Computed values

ZnCo2HfO6 (C2) by r2SCAN+U → volume 10.6 Å³/atom
Y2ZnTi2S7 (C2/m) by r²SCAN → net magnetic moment 0.00 μB/atom
Cu2Zr2O5 (P21/c) by r²SCAN → density 5.32 g/cm³, energy above competing phases 70 meV/atom, cohesive energy 6.30 eV/atom
Cu5InO4 (P21/c) by r2SCAN+rVV10 → volume 13.0 Å³/atom